Simulation summary

## InGaZnO4 (amorphous), O atom (neighbours Ga at 1.93 Å (which has 5 O), Zn at 1.93 Å (5 O), Zn at 1.96 Å (3 O), In at 2.54 Å (6 O); 2.88 Å from the defect) at interstitial H (charge -1; as H on metal; nearest metals Zn at 1.6 Å, Zn at 1.7 Å, In at 3.2 Å, In at 3.2 Å and Ga at 3.3 Å)
r²SCAN results
remark: such values missed their lab check; a learned potential made the glass; usually not the lowest form at this charge; the sign means little, as η is near 1
C_Q(¹⁷O): 1.32 MHz
η_Q: 0.90

## amorphous In-Ga-Zn oxide (In:Ga:Zn = 1:2:1), O atom (bonded to 2 In and 2 Ga; 2.53 Å from the defect) at interstitial H (charge -1; as H on metal; nearest metals Zn at 1.6 Å, Ga at 1.8 Å, In at 3.1 Å, Ga at 3.2 Å and Ga at 3.2 Å)
LAK on r2SCAN geometries results
remark: such values missed their lab check; a learned potential made the glass; usually not the lowest form at this charge
C_Q(¹⁷O): 3.61 MHz

## amorphous 2:2:1 indium-gallium-zinc oxide, O atom (bonded to 3 In and 1 Zn at 1.91 to 2.25 Å), defect-free, quenched sample 1
r2SCAN with semicore states results
remark: such values missed their lab check; a learned potential made the glass
C_Q(¹⁷O): -2.76 MHz

## amorphous 5:1:6 indium-gallium-zinc oxide, O atom (bonded to 1 In and 3 Zn; 3.38 Å from the defect) at an O vacancy (charge +2; the missing O was bonded to 1 In, 1 Ga and 2 Zn; nearest metals In at 2.2 Å, Zn at 2.6 Å, Zn at 2.8 Å, Ga at 2.9 Å and Zn at 3.0 Å)
HSE06 on r2SCAN geometries results
remark: such values missed their lab check; a learned potential made the glass; the structure isn't a minimum in HSE06
C_Q(¹⁷O): 1.76 MHz

## amorphous In-Ga oxide (In:Ga = 3:1), O atom (bonded to 3 In and 1 Ga at 1.84 to 2.28 Å), defect-free, quenched sample 3
LAK on r2SCAN geometries results
remark: such values missed their lab check; a learned potential made the glass
C_Q(¹⁷O): -2.84 MHz

## amorphous 4:2:3 indium-gallium-zinc oxide, O atom (bonded to 3 In and 1 Zn; 3.87 Å from the defect) at interstitial H (charge +1; as a hydroxyl; nearest metals Zn at 2.3 Å, Zn at 2.4 Å, Zn at 2.8 Å, In at 2.9 Å and Zn at 2.9 Å)
r²SCAN results
remark: such values missed their lab check; a learned potential made the glass
C_Q(¹⁷O): -2.54 MHz
η_Q: 0.69

## amorphous In-Zn mixed oxide with a molar In-to-Zn ratio of 1:1, O atom (neighbours Zn at 2.04 Å (which has 4 O), Zn at 2.07 Å (4 O), In at 2.15 Å (5 O), In at 2.21 Å (6 O); 2.74 Å from the defect) at an O vacancy (charge 0; the missing O was bonded to 2 In and 2 Zn; nearest metals Zn at 1.6 Å, In at 2.0 Å, Zn at 2.1 Å, In at 2.3 Å and Zn at 3.4 Å)
HSE06 on r2SCAN geometries results
remark: such values missed their lab check; a learned potential made the glass; it may ionize in a larger cell
C_Q(¹⁷O): 2.69 MHz
η_Q: 0.80

## amorphous 3:1:1 indium-gallium-zinc oxide, O atom (bonded to 4 In at 2.16 to 2.37 Å), defect-free, quenched sample 4
r²SCAN results
remark: such values missed their lab check; a learned potential made the glass
C_Q(¹⁷O): 2.52 MHz
η_Q: 0.72